DFT (r2SCAN) gives Os on GaP(001) a specific interface energy γi of 1.77 J m-2.

DFT (r2SCAN) gives In2AsP(110) covered by molybdenum a specific interface energy γi of 0.839 J m-2.

DFT (r2SCAN) predicts that CdZnTe2(001) covered by scandium has a specific interface energy γi of -1.36 J m-2.

DFT (r2SCAN) predicts that silicon(111) covered by antimony has a specific interface energy γi of 0.414 J m-2.

DFT (r2SCAN) predicts that germanium(111) covered by yttrium arsenide has a specific interface energy γi of 0.230 J m-2.

DFT (r2SCAN) predicts that the Ag–W bimetal interface has an excess energy per unit interface area of 2.11 J m-2 and a separation work per unit interface area of 2.34 J m-2.

DFT (r2SCAN) predicts that indium arsenide (001) covered by Ti2AlC has a specific interface energy γi of -0.246 J m-2.

DFT (r2SCAN) gives beryllium telluride (001) covered by yttrium arsenide a specific interface energy γi of 0.350 J m-2.

DFT (r2SCAN) gives cadmium selenide (0001) covered by molybdenum a specific interface energy γi of 1.17 J m-2.

DFT (r2SCAN) predicts that AlGaSb2(001) covered by Pt2Ge has a specific interface energy γi of -0.602 J m-2.

DFT (r2SCAN) gives beryllium telluride (110) covered by ruthenium a specific interface energy γi of 1.76 J m-2.

DFT (r2SCAN) predicts that In2AsP(110) covered by Ru2Si has a specific interface energy γi of 0.948 J m-2.

DFT (r2SCAN) predicts that NbSi2 on InAs(110) has a specific interface energy γi of 1.56 J m-2.

DFT (r2SCAN) gives aluminum phosphide (001) covered by antimony a specific interface energy γi of 0.920 J m-2.

DFT (r2SCAN) gives germanium(001) covered by iridium oxide a specific interface energy γi of -1.20 J m-2.

DFT (r2SCAN) predicts that gallium arsenide (110) covered by NiGa has a specific interface energy γi of 0.986 J m-2.

DFT (r2SCAN) gives beryllium telluride (110) covered by platinum a specific interface energy γi of -0.535 J m-2.

DFT (r2SCAN) gives InAlP2(110) covered by dysprosium a specific interface energy γi of -3.82 J m-2.

DFT (r2SCAN) predicts that cadmium selenide (10-10) covered by zirconium has a specific interface energy γi of -1.27 J m-2.

DFT (r2SCAN) gives indium arsenide (001) covered by zirconium digermanide a specific interface energy γi of 0.0519 J m-2.

DFT (r2SCAN) predicts that SiGe(110) covered by V3Ge has a specific interface energy γi of 0.784 J m-2.

DFT (r2SCAN) predicts that In2AsP(110) covered by palladium has a specific interface energy γi of -2.01 J m-2.

DFT (r2SCAN) predicts that cadmium selenide (000-1) covered by platinum has a specific interface energy γi of 0.778 J m-2.

DFT (r2SCAN) predicts that gallium phosphide (110) covered by beryllium has a specific interface energy γi of 1.81 J m-2.